Simulation summary

1. C₁₂H₁₆O₂ in P2₁/c: r²SCAN+rVV10 shifted to the HSE06 gap refractive index at 589 nm for light polarized along b 1.62, refractive index at 589 nm in a direction 53° from the a axis 1.66, RI at 589 nm (27° from the c axis) 1.72
2. Y3RhSi3 in C2/m: r²SCAN (remark: metallic, and in good metals electrons carry most of the heat) Pugh's ratio B/G 1.48, longitudinal sound velocity 6.10 km/s, shear wave velocity 3.64 km/s, average sound speed v_avg 4.02 km/s, Debye characteristic temperature 440 K, minimum phonon thermal conductivity 1.0 W/mK